Randomly placed Mg atoms on W sites in W (Im-3m) (3.0 per 100 lattice sites) was studied in DFT-PBEsol, where its minimum Mg–Mg nearest-neighbor distance equals 2.70 Å, its minimum interatomic distance r_min for Mg-W pairs equals 2.74 Å and its minimum W–W nearest-neighbor distance equals 2.64 Å.